Within r2SCAN+D3(BJ), In2SeS [Cm, no. 8] (remark: doubtful: it includes the strain energy of another functional's geometry) is found to have an energy relative to the Cm order with 39% unlike pairs of 2.099 meV/atom. CdHgTe2 [Cm, no. 8] (Cm order with 56% unlike pairs) was studied in Stillinger-Weber (force field), where its energy relative to the Cm order with 39% unlike pairs equals -0.004 meV/atom.